{"formula": "CaZrF₆ (calcium hexafluorozirconate)", "sg": "R3̄", "xc": "DFT (PBEsol)", "static dielectric constant": 5.8}
{"formula": "Mg₆SSe₂Te₃", "sg": "Pm", "xc": "DFT (PBEsol)", "static dielectric constant": 7.8}